First-principles data

Ba7Sr6CdO28 (P-1) was studied in r2SCAN meta-GGA, where its magnetic moment equals 0.00 μB per atom.
Pt2Ca4Si (P4/mmm) was studied in r2SCAN meta-GGA, where its magnetic moment equals 0.00 μB per atom.
Rh3NaO6 (C2/m) was studied in r2SCAN meta-GGA (remark: the magnetic order is undecided), where its magnetic moment equals 0.08 μB per atom.
Within r2SCAN meta-GGA, InAgLu22Ba12O48 (P1) is found to have a magnetic moment of 0.00 μB per atom.